DFT results

1. Mg12C15H16Br24 (P3): the study of doping limits (r²SCAN+rVV10, against HSE06's band edges) n-type doping limit below the conduction-band bottom 0.68 eV
2. B4AsP3 (I-42m): the study of doping limits (r²SCAN+rVV10, against HSE06's band edges) n-type doping limit below the conduction-band bottom -0.37 eV, p-type doping limit above the valence-band top -0.97 eV
3. K2TaNbO6 (Amm2): the study of doping limits (r²SCAN, against HSE06's band edges) n-type doping limit below the conduction-band bottom -1.09 eV
4. ε-indium(II) selenide: the study of doping limits (r²SCAN+rVV10, against HSE06's band edges) n-type doping limit below the conduction-band bottom -0.83 eV, p-type doping limit above the valence-band top -0.39 eV
5. BaSrV4N8 (P-31m): the study of doping limits (r²SCAN, against HSE06's band edges) n-type doping limit below the conduction-band bottom -0.55 eV, p-type doping limit above the valence-band top 0.79 eV, lower doping limit -0.55 eV
6. RbBS2 (R-3c): the study of doping limits (r²SCAN, against HSE06's band edges) n-type doping limit below the conduction-band bottom 1.00 eV
7. Ga4Sb3As (C2): the study of doping limits (r²SCAN+rVV10, against HSE06's band edges) n-type doping limit below the conduction-band bottom -0.15 eV, p-type doping limit above the valence-band top -0.77 eV
8. LiP3H2 (P2_1/c): the study of doping limits (r²SCAN, against HSE06's band edges) n-type doping limit below the conduction-band bottom 0.50 eV, p-type doping limit above the valence-band top 0.40 eV, lower doping limit 0.40 eV
9. Li2In2GeSe6 (Cc): the study of doping limits (r²SCAN+rVV10, against HSE06's band edges) n-type doping limit below the conduction-band bottom 0.20 eV
10. K2CuPO4 (C2/m): the study of doping limits (r²SCAN, against HSE06's band edges) n-type doping limit below the conduction-band bottom 2.50 eV
11. skippenite (Bi2TeSe2) (R-3m): the study of doping limits (r²SCAN+rVV10, against HSE06's band edges) n-type doping limit below the conduction-band bottom 0.12 eV, p-type doping limit above the valence-band top 0.16 eV, higher doping limit 0.16 eV
12. CuIn2AsSe2 (I-4m2): the study of doping limits (r²SCAN+rVV10, against HSE06's band edges) n-type doping limit below the conduction-band bottom -0.46 eV, p-type doping limit above the valence-band top 0.19 eV